{"compound": "As2 In3 Sb1", "space_group": "Immm, No. 71", "method": "hybrid DFT (HSE06)", "E_f [eV/atom]": 0.0}